Calculations on SrSi7P10 [P1] with r2SCAN yield an electron density of states mass of 0.54 m_e, an effective density of conduction states at 300 K of 9.9e+18 per cm³, a distance to the next conduction band of 0.31 eV, a hole mass of 1.3 m_e, a hole density of states mass of 2.4 m_e and an effective density of valence states at 300 K of 9.6e+19 per cm³.

Calculations on BeBaP2O7 [No. 2] with r2SCAN yield an electron density of states mass of 0.51 m_e, an effective density of conduction states at 300 K of 9e+18 per cm³, a distance to the next conduction band of 0.34 eV, a hole mass of 8.0 m_e, a hole density of states mass of 7.1 m_e and an effective density of valence states at 300 K of 4.7e+20 per cm³.

With r2SCAN, we obtain for RbPbIO6 [P6322] an electron density of states mass of 0.61 m_e, an effective density of conduction states at 300 K of 1.2e+19 per cm³, a distance to the next conduction band of 0.16 eV, a hole mass of 8.0 m_e, a hole density of states mass of 9.4 m_e and an effective density of valence states at 300 K of 7.2e+20 per cm³.

Calculations on rubidium lithium niobium oxide (RbLi4NbO5) [No. 2] with r2SCAN yield an electron density of states mass of 6.1 m_e, an effective density of conduction states at 300 K of 3.8e+20 per cm³, a distance to the next conduction band of 0.02 eV, a hole mass of 3.7 m_e, a hole density of states mass of 8.4 m_e and an effective density of valence states at 300 K of 6.1e+20 per cm³.